Crystal & Symmetry & Method & Surface energy γ [J m⁻²] \\
\hline
(100) tetragonal In2AsSe surface & No. 123 & DFT (PBEsol) & 0.49 \\